Calculated properties

Calculations on Mn₆FeCoNi₄ (No. 139) with optB86b-vdW (remark: doubtful: it includes the strain energy of another functional's geometry) yield an energy relative to the composition-weighted average of Mn₃FeNi₂ and Mn₃CoNi₂ in their P4/mmm forms of 3.383 meV per atom.